When tetragonal SrRu₂SiP (1 0 0) [I4mm] (6.2 Å thick layer) is calculated with HSE06 (remark: doubtful: it includes the strain energy of another functional's geometry), the surface energy γ is 1.86 J m⁻².